Computed values

According to rev-vdW-DF2, the band of the antisymmetric Si-H stretch of SiH3 bonded to Ge (2 modes per cell) at the reacting site after the step SiH3Cl(g) → SiH3* + Cl* (at neighbouring atoms of two dimers in one row (bare Ge and bare Ge)) on (001) face of silicon (2×1 structure, rest of the surface covered with H) (2.4 nm² per periodic cell) (remark: the product may have lower forms) has an average length of the stretching bonds of 1.493 angstrom.